Calculated properties

Within r2SCAN, the V(N)[0] defect in Zr₃ON (space group R3̄, #148) is found to have a net magnetic moment of the vacancy supercell relative to the pristine supercell of 0.00 Bohr magnetons.
HfPt₅In (space group P4/mmm, #123) was studied in LDA, where its computed bandgap energy equals 0.0 eV.